Task: estimate the rev-vdW-DF2//r²SCAN+rVV10 result for N2/m-HfO2(-111) (clean surface) (coverage 0.76 × 10¹⁴ cm⁻², molecular state).
Answer: adsorption energy (negative if bound) -0.32 eV

Q: What does HSE06 give for a B substitutional on Si in α-quartz silicon(IV) oxide (lowest-energy configuration for each charge state) (remark: not checked against measurements)?
A: The transition level above valence band (0/-1) is 1.96 eV, the pressure coefficient of the transition level's height above the valence band (0/-1) is -59 meV/GPa and the pressure coefficient of the transition level's depth below the conduction band (0/-1) is 164 meV/GPa.

Task: estimate the r2SCAN result for an In atom (with a share of the trapped electrons; neighbours O at 2.22, 2.23 and 2.26 Å; H at 1.82 Å; nearest metal In at 2.84 Å; 1.82 Å from the defect) at an O vacancy holding one H (charge -1; as H on metal; the missing O was bonded to 4 In; nearest metals In at 1.9 Å, In at 2.0 Å, In at 2.5 Å, In at 2.7 Å and Ga at 3.6 Å) in a-InGaZnO4 at a low density of 5.53 g/cm³ (remark: a learned potential made the glass; metals trap two of the electrons, and in HSE06 such forms are almost never as stable as charge +1; includes a lasting rearrangement of the glass).
Answer: gain of s electrons in the atom's sphere (relative to the same atom without the defect) 0.12

Task: estimate the r²SCAN+rVV10 result for a C atom (bonded to H, 2 C and Mg; one of 4 alike) of intact adsorbed MgCp2 on adsorbate-free Cu (111) facet (at a coverage of 1.14/nm²) (remark: partly dissociated, with a bond stretched by over 18%; at best metastable, as a reacted form is lower).
Answer: bond length C-H 1.08 Å, shortest bond length C-C 1.40 Å, longest bond length C-C 1.44 Å, bond length C-Mg 2.32 Å and height above the adsorbate-free surface's top heavy atom 3.8 Å

Task: estimate the HSE06 on r²SCAN geometries result for an O atom (of a hydroxyl; neighbours Ga at 1.87 Å (which has 5 O); H at 0.969 Å; 0.97 Å from the defect) at interstitial H (charge -1; as a hydroxyl; nearest metals Ga at 2.4 Å, Zn at 2.6 Å, In at 3.0 Å, Ga at 3.1 Å and Zn at 3.3 Å) in amorphous multicomponent oxide with In, Ga and Zn cations in a mole ratio of 1:3:2 (remark: such values missed their lab check; a learned potential made the glass; metals trap two of the electrons, and in HSE06 such forms are almost never as stable as charge +1; includes a lasting rearrangement of the glass; the sign means little, as η is near 1).
Answer: quadrupole coupling C_Q of ¹⁷O 7.24 MHz and field-gradient asymmetry η 0.88

Task: estimate the harmonic transition-state theory on RPBE//rev-vdW-DF2 result for the conversion of Ru(CH3CH(CH2)CH3)F4* + H* to RuF4* + CH3CH(CH3)CH3* over the Al-terminated (100) surface of RuAl (remark: the saddle is only one stage's, and another may be higher; a much lower path may exist; DFT didn't follow the whole path).
Answer: log10 of the forward rate constant in s⁻¹ (200 °C, per site at unit coverages) -2.2, log10 of the forward rate constant in s⁻¹ (300 °C, per site at unit coverages) 0.4, log10 of the forward rate constant in s⁻¹ (400 °C, per site at unit coverages) 2.3 and log10 of the backward rate constant in s⁻¹ (300 °C, per site at unit coverages) -3.9

Task: estimate the HSE06 result for a Cr substitutional on Cd in wurtzite cadmium monosulfide (remark: this method missed its lab check on levels).
Answer: emission width at 300 K (electron capture at charge +1) 0.40 eV

Task: estimate the detailed balance with unit sticking on rev-vdW-DF2 result for CH3CH(CH3)CH(CH3)CH3* on Ru(0001) (remark: this method missed its lab check on binding energies).
Answer: log10 of the desorption rate constant in s⁻¹ (200 °C) 8.7, log10 of the desorption rate constant in s⁻¹ (300 °C) 9.9 and log10 of the desorption rate constant in s⁻¹ (400 °C) 10.7

Q: What does ωB97X-D3(BJ) give for gaseous MoFCl4⁺ (singlet, cation of: tetrachlorofluoromolybdenum)?
A: The zero-point energy is 0.234 eV, the lowest harmonic wavenumber is 64 cm-1 and the highest harmonic wavenumber is 710 cm-1.

Task: estimate the rev-vdW-DF2 on r²SCAN+rVV10 geometries result for isolated Pd atom on a suspended pristine 1T-HfSe2 monolayer (remark: the same calculation in r2SCAN+rVV10 missed its lab check).
Answer: binding energy (at its deepest site, against the free atom, positive if bound) 3.37 eV

Task: estimate the HSE06 on r²SCAN geometries result for an In atom (bonded to 5 O; 2.61 Å from the defect) at an O vacancy holding one H (charge +1; as H on metal; the missing O was bonded to 4 In; nearest metals In at 2.1 Å, In at 2.2 Å, In at 2.6 Å, In at 3.0 Å and In at 3.5 Å) in amorphous In-Zn oxide (In:Zn = 2:1) (remark: such values missed their lab check, which had only other elements; a learned potential made the glass).
Answer: quadrupole coupling C_Q of ¹¹⁵In 262 MHz

Q: What does LDA give for wurtzite MgO with 2 Be for Mg in 16 formula units (energetically preferred among sampled configurations, mechanically free) (remark: not checked against measurements; the wurtzite cell's phonons weren't tested)?
A: The energy relative to the rock-salt phase is 84.7 meV per formula unit.

Task: estimate the HSE06 result for Ga on Si's site next to Pt on Si's site in diamond cubic Si in Fd-3m (net spin 0 μB at charge +1 and 1 μB at charge 0).
Answer: transition level above valence band (+1/0) 0.43 eV and transition level below conduction band (+1/0) 0.71 eV

Q: What does HSE06 on r²SCAN+rVV10 geometries give for few-layer WS2 (N = 3) with AbA CaC AcA stacking order (stacking listed bottom to top, anions in uppercase) (remark: not checked against measurements)?
A: The mean electrostatic potential at layer 2's atoms minus layer 1's (from the bottom) is 54.0 mV and the mean electrostatic potential at layer 3's atoms minus layer 2's (from the bottom) is -5.9 mV.

Task: estimate the RPBE//rev-vdW-DF2 result for the surface reaction SiH3OH_ads → SiH2OH_ads + H_ads on single-crystal Mo(321) (remark: not checked against measurements).
Answer: reaction energy (each species adsorbed separately) -1.04 eV

Task: estimate the r²SCAN+rVV10 result for Hf0.5Zr0.5O2:Y (Pca2₁, 6.25% cation-site substitution, 1.56% of O sites vacant for charge balance) (ε = -2% (biaxial), (111) film, Hf15Zr15Y2O63 SQS supercell, uniform P reversal, spacer and polar layers trading places) (remark: this method missed its lab check; real films switch at far lower fields).
Answer: intrinsic coercive field from the path's steepest slope (forward) 8.3 MV/cm and intrinsic coercive field from the path's steepest slope (backward) 7.2 MV/cm

Task: estimate the rev-vdW-DF2 result for the reaction 2 Ni(tmeda)Cl2(g) + 8/7 SiH3CH3(g) → Ni2Si(s) + 2 tmeda(g) + 1/7 SiCl4(g) + 8/7 CH3(g) + 24/7 HCl(g) (tmeda: tetramethylethylenediamine) (remark: this method missed its lab check, putting depositions too far uphill).
Answer: electronic reaction energy 1.55 eV, reaction free energy with each gas at 1 bar (200 °C) -1.49 eV, reaction free energy with each gas at 1 bar (300 °C) -2.04 eV and reaction free energy with each gas at 1 bar (400 °C) -2.59 eV

Q: What does PBEsol give for wurtzite GaN with B on 8.33% of the cation sites ((0001) film at +1% biaxial strain, one quasi-random Ga44B4N48 cell, uniform polarization reversal through the layered hexagonal structure) (remark: the same calculation in r2SCAN+rVV10 missed its lab check; real films switch at far lower fields)?
A: The intrinsic coercive field from the path's steepest slope (forward) is 36.7 MV/cm and the intrinsic coercive field from the path's steepest slope (backward) is 37.2 MV/cm.

Q: What does r2SCAN give for a Zn atom (bonded to 4 O; 1.94 Å from the defect) at an O vacancy (charge +2; the missing O was bonded to 2 Ga and 1 Zn; nearest metals Ga at 1.7 Å, Zn at 1.9 Å, Ga at 1.9 Å, Zn at 3.3 Å and In at 3.3 Å) in amorphous In-Ga-Zn oxide (In:Ga:Zn = 1:1:2) (remark: not checked against measurements; a learned potential made the glass; the structure isn't a minimum in HSE06; includes a lasting rearrangement of the glass; without the cell's charged background, about 0.2 eV higher per unit of positive charge; with the core hole its sign may differ)?
A: The initial-state Zn 1s binding-energy shift (relative to its element's mean in the defect-free film) is 0.42 eV and the initial-state Zn 1s binding-energy shift (relative to the same atom without the defect) is 0.52 eV.

Q: What does LAK on r²SCAN geometries give for an O atom (bonded to 1 Ga and 3 Zn at 1.91 to 2.05 Å) in a-GaZnO (Ga:Zn = 1:5) (quenched structure 1, no defects) (remark: such values missed their lab check; a learned potential made the glass)?
A: The quadrupole coupling C_Q of ¹⁷O is 2.89 MHz.

Task: estimate the r2SCAN result for O-deficient, Sc-doped monoclinic ZrO2 (P21/c), 6.25% of cation sites holding Sc and 1.56% of O sites empty for charge neutrality (+3% biaxial strain relative to the polar phase's (001) plane, lowest-energy orientation for this phase, one Zr30Sc2O63 SQS cell) (remark: not checked against measurements).
Answer: energy relative to the polar Pca21 film -110.0 meV per formula unit

Task: estimate the r²SCAN-D4//ωB97X-D3(BJ) result for the gas-phase dissociative ionization e⁻ + GaMe(tBu) → GaMe + tBu⁺ + 2 e⁻ (remark: not checked against measurements).
Answer: thermochemical threshold energy at 0 K 7.70 eV

Task: estimate the r²SCAN molecular dynamics result for one impact of a neutral 8 eV He atom on uncovered W(100) substrate (projectile launched perpendicular to the surface, aimed to miss one top-layer tungsten atom by 1.41 Å and another by 1.74 Å, 0 K target, depths taken from the highest host atom, negative above it) (remark: one trajectory, not a mean).
Answer: distance from the projectile to its nearest atom (at 24.2 fs) 1.43 Å, distance from the projectile to its nearest atom (at 27.3 fs) 1.59 Å, distance from the projectile to its nearest atom (at 36.1 fs) 2.34 Å, distance from the projectile to its nearest atom (at 39.7 fs) 2.53 Å, distance from the projectile to its nearest atom (at 43.2 fs) 2.86 Å and distance from the projectile to its nearest atom (at 50 fs) 3.79 Å

Task: estimate the transition-state theory on HSE06-D3(BJ)//r²SCAN+rVV10 result for the reaction [C6H4N3]* + Hf(NMe2)4 → NMe2* + [C6H4N3]Hf(NMe2)3 (Hf(NMe2)4 = tetrakis(dimethylamido)hafnium) at a full inhibitor layer of benzotriazole (bound by benzotriazole + NH2* → C6H4N3* + NH3; 3.4 per nm²), less one molecule per cell, on a-Si3N4 surface bearing 4.3 NH2 groups and 4.3 NH groups per nm² (1.16 nm² periodic slab, gas held at 10 Pa) (remark: not checked against measurements; from a constrained structure, not a true saddle; its edge-sharing tetrahedra may be unusually reactive; one patch of a glass that a learned potential made; the slab has a lower form; the top may be a constrained point on the way into the layer; with estimated vibrations).
Answer: log10 of the net rate per site in s⁻¹, ignoring competing reactions (150 °C) -17.8, log10 of the net rate per site in s⁻¹, ignoring competing reactions (250 °C) -15.7 and log10 of the net rate per site in s⁻¹, ignoring competing reactions (350 °C) -14.3

Q: What does PBE0-D3(BJ)//ωB97X-D3(BJ) give for the gas-phase dissociative electron attachment e⁻ + AlCl3(NCMe) → AlCl2(NCMe) + Cl⁻ (NCMe: acetonitrile) (remark: not checked against measurements)?
A: The thermochemical threshold energy at 0 K is 1.65 eV.

Q: What does r²SCAN-D4//ωB97X-D3(BJ) give for the gas-phase dissociative ionization e⁻ + MgCpH → MgCp + H⁺ + 2 e⁻ (remark: not checked against measurements)?
A: The thermochemical threshold energy at 0 K is 16.50 eV.

Task: estimate the PBEsol at r²SCAN's lattice result for a C interstitial in 4H-carborundum (4H polytype, charge +2, Cs symmetry, local vibrational mode: the 2nd highest of 2, an asymmetric Si-C-Si stretch, in a phonon gap) (remark: its lab check passed, but had no case like this).
Answer: harmonic wavenumber 699 cm-1

Task: estimate the r²SCAN+rVV10 on rescaled rev-vdW-DF2 geometries result for a single O dopant replacing a host atom 4.4 Å under the Ir(111) surface (O does not stay on-site when relaxed) (remark: the same calculation in rev-vdW-DF2 missed its lab check on pure metals).
Answer: substitution energy (O taken from gaseous H2O minus H2, Ir returned to solid Ir) 4.23 eV

Q: What does PBEsol on HSE06 geometries give for a La substitutional on Zr in ordered Hf0.5Zr0.5O2 in Pc (polar orthorhombic phase, Hf and Zr in alternate (001) planes, charge +1, spin 1, about C1 symmetry, nucleus: O with 1 O at 2.08 Å, 2 Hf at 2.20 to 2.31 Å and 2 Zr at 2.22 to 2.27 Å, 6.4 Å from the atom with the most spin) (remark: a lower, rearranged state exists; the defect's images may have set the spin's place)?
A: The isotropic ¹⁷O hyperfine coupling a is -24.0 MHz, the axial ¹⁷O hyperfine coupling b (A∥ = a + 2b) is -27.8 MHz, the quadrupole coupling eQVzz/h of ¹⁷O is -5.24 MHz and the net spin on the atom (in its Voronoi cell) is 0.353 electrons.

Task: estimate the detailed balance with unit sticking on rev-vdW-DF2 result for CH3I(ads) on hex. MoSi2(10-11) (Si-term.) (remark: this method missed its lab check on binding energies).
Answer: log10 of the desorption rate constant in s⁻¹ (200 °C) 10.1, log10 of the desorption rate constant in s⁻¹ (300 °C) 10.8 and log10 of the desorption rate constant in s⁻¹ (400 °C) 11.3

Q: What does RPBE//r²SCAN+rVV10 give for the reaction O-H* + MoO2Cl2 → O-MoO2Cl* + HCl on TiN(111) capped by 1 ML O in the next-layer N positions, with one in three O bearing H (0.93 nm² supercell) (remark: r2SCAN+rVV10 missed its lab check on barriers; the path was followed in a higher electronic state)?
A: The transition-state energy (relative to the separated reactants) is 0.91 eV.

Task: estimate the ωB97M-V//ωB97X-D3(BJ) result for the gas-phase dissociation TiF2(OH)2⁺ → TiF2(OH)⁺ + OH (remark: not checked against measurements).
Answer: dissociation energy at 0 K 1.69 eV